With r²SCAN, we obtain for Li_Si in hexagonal YSi2 (sublattice concentration 1/16) a substitution energy E_sub of -1.13 eV. With r²SCAN, we obtain for Pb substituting for Bi in YTl2BiS4 (P2/m) (1 in 4) a substitution energy E_sub of 0.45 eV. Calculations on Au substituting for Co in CaCoSi (P4/nmm) (1 in 8) with PET-OMat-S (machine-learned potential) yield a substitution energy E_sub of 0.75 eV. Calculations on H_O (site 3 of 4) in beta-Sr2SiO4 (P21/c) (sublattice concentration 1/16) with GGA-PBEsol yield a substitution energy E_sub of 6.38 eV.